rev-vdW-DF2 run on Sn4S3Se in Imm2 (remark: doubtful: the gap is so narrow that the bands may be inverted) finished: mean electron mass = 0.20 electron masses